Simulation summary

harmonic transition-state theory on optB88-vdW//rev-vdW-DF2 gives the splitting of surface-bound NH into hydrogen and nitrogen adatoms on the (111) face of rhodium precovered with 13.9 fluorine atoms per square nanometer (cell cross-section 1.01 nm^2) (remark: the same calculation in rev-vdW-DF2 missed its lab check on clean surfaces' barriers) a log10(kf/s⁻¹) at 200 °C of -6.9, a log10(kf/s⁻¹) at 300 °C of -3.3 and a log10(kf/s⁻¹) at 400 °C of -0.8. ωB97M-V//ωB97X-D3(BJ) gives gaseous Ru(CO) (name: carbonylruthenium) a proportion of Ru 5s character in the extra electron's orbital in the optimised anion structure of 74 %, a proportion of Ru 4d character in the extra electron's orbital in the optimised anion structure of 24 % and a √⟨r²⟩ of the excess-electron orbital at the anion's equilibrium structure of 2.3 angstrom. ωB97M-V//ωB97X-D3(BJ) gives gaseous Rh(C5Me5)(C2H4) (name: (ethylene)(pentamethylcyclopentadienyl)rhodium) an energy of the relaxed cation relative to the cation at the neutral geometry of -0.41 eV and a ΔE for anion relaxation from the neutral equilibrium structure of -0.36 eV. HSE06 gives the Al–vacancy pair (V_Si–Al_Si) in Si-I (charge -2, spin 1/2, about C2h symmetry, nucleus: Si with 3 Si at 2.35 to 2.41 Å and 1 Al at 2.70 Å, 3.62 Å from the atom with the most spin, mean of 2 alike) an integrated spin magnetization in the atom's Voronoi volume of -0.003 electrons, a s contribution to the site's PAW-sphere spin magnetisation of -0.002 electrons and a p-orbital spin population in the atom's PAW sphere of -0.001 electrons. LDA predicts that wz-Ga0.75Sc0.25N with a cation-site Al concentration of 8.33% (zero stress, one Ga32Sc12Al4N48 SQS supercell, best unconstrained minimum-energy path found for switching 48 f.u.) (remark: not checked against measurements) has a polarisation switching barrier of 91.1 meV per formula unit. ωB97M-V//ωB97X-D3(BJ) predicts that gaseous TiF3Cl (name: chlorotrifluorotitanium) has a proportion of Ti 3d character in the extra electron's orbital in the optimised anion structure of 73 %, a proportion of F 2p character in the extra electron's orbital in the optimised anion structure of 10 %, a proportion of Cl 3p character in the extra electron's orbital in the optimised anion structure of 6 %, a fraction of the relaxed anion's excess-electron orbital outside the occupied free-atom shells of 10 % and a √⟨r²⟩ of the excess-electron orbital at the anion's equilibrium structure of 1.1 angstrom. r²SCAN-D4//ωB97X-D3(BJ) predicts that the gas-phase electron-impact dissociative ionization SnCl2(OH2) + e⁻ → H2O⁺ + SnCl2 + 2e⁻ (remark: not checked against measurements) has an Eth (thermochemical, 0 K) of 13.04 eV. r2SCAN predicts that an O atom (bonded to 2 Ga and 1 Zn; 3.57 Å from the defect) at an O vacancy (charge 0; the missing O was bonded to 1 Ga and 2 Zn; nearest metals Ga at 1.5 Å, Zn at 1.7 Å, Zn at 1.9 Å, Ga at 2.7 Å and Ga at 2.7 Å) in melt-quenched amorphous InGaZnO4 (quench rate 270 K/ps) (remark: such values missed their lab check; a learned potential made the glass; includes a lasting rearrangement of the glass) has a ¹⁷O QCC (C_Q) of 5.76 MHz and a quadrupole asymmetry parameter η of 0.19. PBEsol on rescaled r²SCAN geometries predicts that a freestanding 1.13 nm (110) film of CoSi2 (Fm-3m) (6 atomic planes, ordered array of 5 O adatoms per nm² on the upper surface, at 300 K, current flow in the [1-10] direction) (remark: not checked against measurements) has a Sharvin conductance per unit width with EF shifted by -0.2 eV of 10.4 G₀/nm, a Sharvin conductance per unit width with EF shifted by -0.1 eV of 9.90 G₀/nm, a Sharvin conductance per unit width with EF shifted by +0.1 eV of 8.22 G₀/nm and a Sharvin conductance per unit width with EF shifted by +0.2 eV of 8.41 G₀/nm. r²SCAN+rVV10 gives the reaction O-H* + TaCl5 → O-TaCl4* + HCl at a full inhibitor layer of (dimethylamino)trimethylsilane (bound by SiMe3(NMe2) + H* → SiC3H9* + C2H7N; 2.8 per nm²), less one molecule per cell, on a-SiO2 with an OH site density of 4.1 sites/nm² (simulation cell cross-section 1.45 nm²) (remark: one patch of a glass that a learned potential made; the slab has a lower form) a Bader charge of the reacting O atom at the transition state of -1.44 e, a Bader charge of the reacting H atom at the transition state of 0.53 e, a Bader charge of the reacting Ta atom at the transition state of 2.69 e and a Bader charge of the reacting Cl atom at the transition state of -0.51 e. HSE06-D3//r²SCAN+rVV10 predicts that CF4 on the clean rutile TiO2(110) surface (associative (non-dissociative) adsorption at 0.87 nm⁻²) (remark: not checked against measurements; depends on the slab's thickness) has an adsorption energy, negative when adsorption is favourable of -0.30 eV. transition-state theory on r²SCAN+rVV10 predicts that HfI4 adsorbed on a full inhibitor layer of butanethiol (bound by BuSH + OH* → C4H9S* + H2O; 3.3 per nm²), less one molecule per cell, on amorphous HfO2 with 6.7 OH per nm² (1.19 nm² cell, gas at 10 Pa) (remark: not checked against measurements; one patch of a glass that a learned potential made; with estimated vibrations) has a log10 of the equilibrium site occupancy (fraction of sites) by the intact molecule at 250 °C, neglecting reactions of -0.1. PBEsol predicts that the band of the antisymmetric N-H stretch of weakly hydrogen-bonded NH2 bonded to Si (one mode per cell) at the reacting site after the step N-H* + HfCp(NMe2)3 → N-Hf(C5H5)(NMe2)2* + HNMe2 on β-Si3N4(0001) surface terminated with 6.0 NH2 and 6.0 NH per nm² (supercell cross-section 1.5 nm²) (remark: such values missed their lab check in r2SCAN+rVV10; the product may have lower forms) has a band position (harmonic approximation) of 3499 cm⁻¹. ωB97M-V/SMD//B3LYP-D4 predicts that Si–O bond cleavage in the silicon cluster model SiH2(SiH3)-OH by H3PO4 in aqueous solution (3 extra explicit H2O, [etchant] = 1 M, associative pathway) (remark: this method missed its lab check) has a gas-phase electronic energy component of the Gibbs free energy of activation at 25 °C of -59.7 kJ mol⁻¹, a ΔΔG‡_solv (continuum model, 25 °C) of 59.6 kJ mol⁻¹, a zero-point energy contribution to the Gibbs free energy of activation at 25 °C of 2.1 kJ mol⁻¹, a finite-temperature enthalpy correction to the Gibbs free energy barrier (without ZPVE) at 25 °C of -0.3 kJ mol⁻¹ and a −TΔS contribution to ΔG‡ at 25 °C of 51.0 kJ mol⁻¹. r2SCAN predicts that hydrogen interstitial (H_i) in a-In-Ga-Zn-O with In:Ga:Zn = 3:1:2 (q = -1, hydroxyl site: O coordinated by In (2.27 Å), In (2.30 Å), In (2.32 Å), next O 1.91 Å away from H) (remark: a learned potential made the glass; this method's wavenumbers just missed their lab check) has an O-H stretching frequency in the harmonic approximation of 3470 cm⁻¹, a d(O–H) of 0.977 angstrom and a Bader charge of H of 0.54 e. r²SCAN+rVV10 predicts that a polar orthorhombic Hf0.5Zr0.5O2(001) thin film (space group Pca2_1) with silicon-terminated CoSi2(001) top and bottom electrodes shorted together (film: 8 cation layers of ordered alloy, electrodes: fluorite-type CoSi2 strained to film, model: abrupt and single-domain, polarization reference: cubic fluorite) (remark: not checked against measurements; the electrode is strained by up to 5.1%) has a normal component of the zero-field polarization for the geometry of the film's central layers, measured from centrosymmetric cubic fluorite of 55.1 μC cm⁻², a dielectric displacement at the film centre of 54.9 μC cm⁻² and an out-of-plane strain at the film center relative to bulk with the same in-plane lattice parameters of 0.0 %. r2SCAN predicts that a Zn atom (bonded to 4 O at 1.95 to 2.08 Å) in amorphous In-Ga-Zn oxide (In:Ga:Zn = 1:1:4) (defect-free, quenched sample 4) (remark: such values missed their lab check; a learned potential made the glass) has a ⁶⁷Zn NMR quadrupolar coupling parameter C_Q of 16.6 MHz and a quadrupole asymmetry parameter η of 0.15. rev-vdW-DF2 gives an ordered monolayer of the sulfonic acid C18H38O3S (R-SO3H → RSO3* + H*, R = octadecyl, H* on a surface anion) on bare α-Al2O3(0001) slab (3.41 molecules/nm², 2 per cell) a number of gauche torsions along the tails, Ng of 0 per cell, a number of adsorbate–surface bonds averaged over the molecules of 1.5 per molecule and a bond length ⟨r(O_mol–Al_surf)⟩ of 1.84 angstrom. rev-vdW-DF2 predicts that the decomposition of adsorbed Al(CH3CH(CH3)O)Cl2 to surface-bound Al(CH3CH(CH3)O)Cl and one Cl adatom on the Al-terminated (110) surface of Al3Ti (remark: this method puts whole depositions too far uphill) has an energy of reaction with all species adsorbed separately of 0.30 eV. r²SCAN-D4//ωB97X-D3(BJ) gives the product complex of the gas-phase abstraction Rh(acac)3 + OH → Rh(CH3C(O)CHC(CH2)O)(acac)2 + H2O (doublet; acac: acetylacetonate) (remark: not checked against measurements) an enthalpy relative to the separated reactants at 298 K of -137.5 kJ mol⁻¹. CCSD(T)//ωB97X-D3(BJ) predicts that the gas-phase dissociative electron attachment e⁻ + SiH2(OSiMe3) → SiH2 + OSiMe3⁻ (remark: not checked against measurements) has an Eth (thermochemical, 0 K) of 1.49 eV. r2SCAN predicts that a Si dangling bond (backed by three Si, a model of the Pb1 centre) near the interface of Si4O5N2 on Si(001) (1.0 Å into the Si from interface 2, total charge +1, reaction: Si-H + H in a bond of the channel → bare Si + H2) (remark: one path at one site in one model; the H2 is bound to the site; the reactants have a lower arrangement; the same calculation in HSE06 missed its lab check) has an EIS − [E(DB⁰) + E(H2, gas) + E(h⁺ at Si VBM)] of 0.17 eV. PBEsol ΔSCF on HSE06 geometries gives a C atom (bonded to 4 Si at 1.89 to 1.94 Å; 1.9 Å from the defect's centre; 1.3 Å into the 4H-SiC from the interface at the Si face (0001) of 4H-SiC) at a Si dangling bond (backed by three C) (charge 0; spin moment 1 μB; 0.8 Å into the 4H-SiC from the interface at the Si face (0001) of 4H-SiC) in a stack of SiO2 on the polar faces of 4H-SiC (model 2) (remark: atoms' shifts narrowly missed their lab check; one small model of the interface) a ΔE_init(C 1s) relative to the mean binding energy inside defect-free 4H-SiC of 0.23 eV and a core-hole relaxation contribution to the C 1s chemical shift vs. the defect-free 4H-SiC interior average of 0.03 eV. rev-vdW-DF2 predicts that atomic I overlayer on the Co-Si co-terminated (100) face of CoSi (cell cross-section 1.17 nm^2) has a work function of the adsorbate-covered surface at 0.9 per nm² of 4.92 eV, an average QTAIM (Bader) charge per adsorbate at 0.9 nm⁻² of -0.29 e, a work function of the adsorbate-covered surface at 1.7 per nm² of 5.05 eV, an average QTAIM (Bader) charge per adsorbate at 1.7 nm⁻² of -0.31 e, a work function of the adsorbate-covered surface at 2.6 per nm² of 5.12 eV and an average QTAIM (Bader) charge per adsorbate at 2.6 nm⁻² of -0.29 e. r²SCAN+rVV10 gives the reaction Si-F + HF → Si-F + HF of one molecule with one Si-F bond in amorphous silicon oxyfluoride (SiOF) whose F atomic fraction is 7% (represented by Si36F8O68) (at one 1.58 Å bond picked as typical, with the attacked Si bonded to F at 1.58, O at 1.60, O at 1.60 and O at 1.61 Å, and the leaving F to 1 Si, at the transition state) (remark: the glass is a bond-switching model) a magnitude of the imaginary frequency with all other glass atoms fixed of 451 cm⁻¹, a Si–F distance (attacked atom to leaving atom) of 1.89 angstrom, a Si···F separation of the attacked centre and the guest molecule's F of 1.82 angstrom, a d(F_molecule–H_transferred) of 1.27 angstrom and a F(leaving)–H(transferred) distance of 1.09 angstrom. optB88-vdW//rev-vdW-DF2 gives the reaction Ru(C2H5)Cp(CO)* → Ru(C2H5)(Cp)* + CO* on Ru(0001) (remark: the same calculation in rev-vdW-DF2 missed its lab check) a forward barrier Ea,fwd, referenced to the adsorbed reactant of 0.12 eV. r²SCAN+rVV10 predicts that a free-standing (100) film of 6 cation layers cut from antipolar orthorhombic (Pbca) ZrO2 (indexed on a 10.1 × 5.3 × 5.1 Å cell, with 2 × (O replaced by NH) on each face per 27 Å² cell) (remark: the same calculation in HSE06 missed its lab check; sensitive to the arrangement of H; the k-mesh can miss a band edge) has an E_vac − E_VBM(bulk) averaged over both surfaces of 6.30 eV. r²SCAN+rVV10//rev-vdW-DF2 gives the decomposition of the MoO adsorbate to Mo and O adatoms on molybdenum (110) (remark: the same calculation in rev-vdW-DF2 missed its lab check) a forward barrier Ea,fwd, referenced to the adsorbed reactant of 0.21 eV. transition-state theory on r²SCAN+rVV10 predicts that the reaction CH3* + H* → CH4(g) (recombinative desorption) at two bonded surface atoms (Ge-CH3 and Sn-H) on Ge(110) surface with its remaining dangling bonds terminated by H (periodic surface cell, 1.36 nm²) (remark: this method missed its lab check on barriers; a higher saddle may lie on the way; the surface rearranged as it relaxed) has a log k (base 10, s⁻¹), 300 °C of -4.8, a log k (base 10, s⁻¹), 400 °C of -2.1 and a log k (base 10, s⁻¹), 500 °C of 0.0. r2SCAN predicts that a Ga atom (bonded to 4 O; 3.64 Å from the defect) at an O vacancy (charge 0; the missing O was bonded to 3 Ga; nearest metals Ga at 1.5 Å, Ga at 1.8 Å, Ga at 2.1 Å, Ga at 3.2 Å and Ga at 3.5 Å) in indium gallium oxide (amorphous, 1 In per 5 Ga) (remark: not checked against measurements; a learned potential made the glass; with the core hole its sign may differ) has an initial-state Ga 1s binding energy relative to the average for gallium in the defect-free film of -0.16 eV and an initial-state contribution to the Ga 1s binding energy shift, referenced to the same atom with no defect present of -0.09 eV. LAK with a full core hole on r²SCAN geometries gives an O atom (neighbours In at 2.02 Å (which has 4 O), In at 2.06 Å (5 O), In at 2.23 Å (6 O)) in amorphous In-Ga-Zn oxide (In:Ga:Zn = 4:1:1) (defect-free, quenched sample 1, 1 eV broadening, energy scale calibrated to ZnO's measured peak) (remark: not checked against measurements; a learned potential made the glass) a σ_peak (O K-edge absorption, 1st of 4 peaks) of 0.76 Mb, an oxygen K-edge photoabsorption cross section at peak 2 of 4 of 0.75 Mb, an O K-edge XANES intensity at the top of peak 3 of 4 (as a cross section) of 0.76 Mb and a photoabsorption cross-section σ at O K-edge peak 4 of 4 of 0.40 Mb. ωB97M-V//ωB97X-D3(BJ) predicts that the gas-phase reaction CoCp(CO)2 + Si(CH3)(OSiH3)3 → Co(CH3)(CO)2 + Si(OSiH3)3(cyclo[CHCHCHCHCH]) (second reactant: a molecular model of a methyl; surface modeled: a low-k organosilicate) (remark: not checked against measurements) has an enthalpy change from reactants to products at 298 K of 204.5 kJ mol⁻¹, a reaction Gibbs energy ΔrG at 100 °C and 1 bar of 188.7 kJ mol⁻¹, a reaction Gibbs energy ΔrG at 200 °C and 1 bar of 184.9 kJ mol⁻¹, a reaction Gibbs energy ΔrG at 300 °C and 1 bar of 181.0 kJ mol⁻¹ and a reaction Gibbs energy ΔrG at 400 °C and 1 bar of 177.2 kJ mol⁻¹.